First-principles data

PBEsol + Boltzmann transport with a constant mean free path predicts that TaPd2 in Immm, no. 71 (relaxed using the r2SCAN functional, a the shortest axis and c the longest) (remark: the same calculation in r2SCAN missed its lab check; the mean Hall coefficient's sign depends on the scattering that is assumed; so anisotropic that a polycrystal's value can lie far from the mean) has an ordinary weak-field Hall coefficient at 295 K (negative if electron-like) (field along a) of 0.443 ×10⁻¹⁰ m³/C, an ordinary weak-field Hall coefficient at 295 K (negative if electron-like) (field along b) of -1.82 ×10⁻¹⁰ m³/C, an ordinary weak-field Hall coefficient at 295 K (negative if electron-like) (field along c) of 0.202 ×10⁻¹⁰ m³/C and an ordinary weak-field Hall coefficient at 295 K (negative if electron-like) (averaged over directions) of -0.391 ×10⁻¹⁰ m³/C. r2SCAN + SOC + Boltzmann transport with a constant mean free path predicts that HfCoP in Pnma (r2SCAN structure, axes b < a < c) (remark: the same calculation in r2SCAN missed its lab check; its Fermi surface is small, so slight doping could change this greatly) has an ordinary weak-field Hall coefficient at 295 K (negative if electron-like) (field along a) of -215 ×10⁻¹⁰ m³/C, an ordinary weak-field Hall coefficient at 295 K (negative if electron-like) (field along b) of 26.9 ×10⁻¹⁰ m³/C, an ordinary weak-field Hall coefficient at 295 K (negative if electron-like) (field along c) of 130 ×10⁻¹⁰ m³/C and an ordinary weak-field Hall coefficient at 295 K (negative if electron-like) (averaged over directions) of -19.3 ×10⁻¹⁰ m³/C. PBEsol + Boltzmann transport with a constant relaxation time predicts that InMo6S8 Chevrel phase (r2SCAN-relaxed structure) (remark: the same calculation in r2SCAN missed its lab check on Hall coefficients for a constant mean free path; the mean Hall coefficient's sign depends on the scattering that is assumed) has an ordinary weak-field Hall coefficient at 295 K (negative if electron-like) (field along a) of -5.28 ×10⁻¹⁰ m³/C, an ordinary weak-field Hall coefficient at 295 K (negative if electron-like) (field along c) of -5.96 ×10⁻¹⁰ m³/C and an ordinary weak-field Hall coefficient at 295 K (negative if electron-like) (averaged over directions) of -5.50 ×10⁻¹⁰ m³/C. HSE06 + Boltzmann transport with a constant mean free path predicts that YReB4 in Pbam, no. 55 (structure optimized with r2SCAN, axes chosen so that b > a > c) (remark: the same calculation in r2SCAN missed its lab check; the mean Hall coefficient's sign depends on the scattering that is assumed) has an ordinary weak-field Hall coefficient at 295 K (negative if electron-like) (field along a) of -9.08 ×10⁻¹⁰ m³/C, an ordinary weak-field Hall coefficient at 295 K (negative if electron-like) (field along b) of -0.754 ×10⁻¹⁰ m³/C, an ordinary weak-field Hall coefficient at 295 K (negative if electron-like) (field along c) of -12.1 ×10⁻¹⁰ m³/C and an ordinary weak-field Hall coefficient at 295 K (negative if electron-like) (averaged over directions) of -7.30 ×10⁻¹⁰ m³/C.